First-principles data

We ran HSE03 on HfZrTi$_{2}$O$_{8}$ (P1, triclinic) (remark: doubtful: it includes the strain energy of another functional's geometry) and found that its energy of mixing from HfTiO4 and ZrTiO4 in the P21 structure is 0.388 meV/atom.